Fe3Pt2 (space group I4/mmm) by r2SCAN meta-GGA → density 13.58 g/cm^3, decomposition energy (negative if stable) 26 meV per atom, E_coh per atom 5.33 eV/atom, density of states at the Fermi level 0.55 per eV per atom
monoclinic Cs3MnO3 (space group No. 14) by r²SCAN+U → density 5.03 g/cm^3, decomposition energy (negative if stable) -36 meV per atom